First-principles data

## Mg₂CuAg (No. 123)
r2SCAN results
interband ε_2 averaged over 800–2500 nm: 14

## Sr₃Cu₂Cd₂As₄ (No. 164)
HSE06 results
theoretical direct gap E_g^dir: 0.82 eV
bandgap calculated with spin–orbit coupling (SOC): 0.79 eV